DFT results

Pb₃ZrTi₂O₉ (Cmm2, No. 35), at 5 GPa
functional: PBE
remark: without LO-TO splitting
highest Γ-point phonon frequency: 766 1/cm

SbI₃, sheet, +1.6% biaxial strain in its plane
functional: r2SCAN
E_vac − E_CBM: 4.03 eV